| Crystal | Space group | Case | Functional | Remark | Surface energy per unit area [J/m²] |
|---|---|---|---|---|---|
| (10-10)-oriented CoIn8 surface | P-62m, hexagonal | film 13.5 angstroms in thickness | LDA | doubtful: it includes the strain energy of another functional's geometry | 0.67 |
| (0001)-oriented corundum-type indium(III) oxide surface | R-3c, rhombohedral | film 7.3 angstroms in thickness | r²SCAN | - | 1.29 |
| (101)-oriented PdTl2 surface | I4/mcm, tetragonal | film 8.7 angstroms in thickness | r2SCAN+SOC | doubtful: it includes the strain energy of another functional's geometry | 0.54 |
| (110)-oriented Ag3Ti4 surface | I4/mmm, tetragonal | film 4.1 angstroms in thickness | EAM (force field) | - | 1.26 |
| MgPt5Ag2 | I4/mmm | (100) surface, 9.8 Å film | vdW-DF3-opt1 | doubtful: it includes the strain energy of another functional's geometry | 1.91 |
| (001)-oriented CsH2O2P surface | Pnma, orthorhombic | film 11.9 angstroms in thickness | r²SCAN | - | 0.11 |
| (001)-oriented Ga4LaSc2 surface | Immm, orthorhombic | film 8.8 angstroms in thickness | HSE | doubtful: it includes the strain energy of another functional's geometry | 0.98 |
| (11-20)-oriented Ba2CuPtZn6 surface | R-3m, rhombohedral | film 9.9 angstroms in thickness | HSE | doubtful: it includes the strain energy of another functional's geometry | 0.80 |
| (010)-oriented NiPd2Te2 surface | Ibam, orthorhombic | film 11.3 angstroms in thickness | r²SCAN | - | 0.18 |
| (101)-oriented Al4Co5In surface | P4/mmm, tetragonal | film 11.1 angstroms in thickness | optPBE-vdW | doubtful: it includes the strain energy of another functional's geometry | 2.35 |
| (100)-oriented BiCuMnSe3 surface | P21/m, monoclinic | film 15.1 angstroms in thickness | r2SCAN+rVV10 | not the ground state; doubtful: it includes the strain energy of another functional's geometry | 0.35 |
| FeCo2Pt3Ni2 | P4mm | (110) surface, 3.8 Å film | r²SCAN | - | 2.15 |